DFT results

Formula, Symmetry, System, Theory, Remark, Result
K3TeO3F3, R3, -, DFT (LDA), -, theoretical minimum direct band gap 2.695 eV
spinel MgV2O4, Fd-3m, +0.8% uniaxial strain along [001], DFT-r2SCAN, not the ground state; without LO-TO splitting, highest phonon wavenumber at q = 0 (without LO–TO splitting) 683 cm⁻¹
ZnCd2Al2Se6, P1, -, DFT-r2SCAN, -, average distance between Cd and its 4 nearest neighbours 2.640 Å
CdY₂Ag, P4/mmm, under biaxial strain of +2.4% in the (001) plane, HISS, doubtful, energy relative to the unstrained structure 11.51 meV per atom
BaMgAsBr, P4/nmm, -, DFT-HSE06, -, theoretical energy gap 1.8 eV
V2AlC, R3m, -, DFT-r2SCAN, -, (ρλ)_ab 8.292 10⁻¹⁶ Ω m²; c-axis resistivity scaling figure of merit (ρ_0λ) 31.36 10⁻¹⁶ Ω m²
ordered Ta₁.₅Nb₂.₅Au, Amm2, external pressure of 8 GPa, DFT-r2SCAN, -, volume 17 Å³/atom
BeTe, F-43m, -1.5% uniaxial strain along [001], DFT-r2SCAN, -, energy relative to the unstrained structure 1.273 meV per atom; stress along the uniaxial loading direction (positive for tension) -1.175 GPa
Ag₂CdGeSe₃Te, Cm, under biaxial strain of +0.8% in the (010) plane, DFT (LDA), -, volume 26 Å³/atom
ilmenite CdSnO3, R-3, +2.4% biaxial strain in the (10-10) plane, PET-MAD-S 1.6 (machine-learned potential), -, volume 13 Å³/atom
VNb₂Mn₃, P4/mmm, -, DFT-PBEsol, -, wavenumber of the lowest-lying optical phonon at the Brillouin zone centre (negative if imaginary) 101.1 cm⁻¹
MnFeZnAl₃, I4/mmm, -, DFT-PBEsol, -, bulk modulus 138 GPa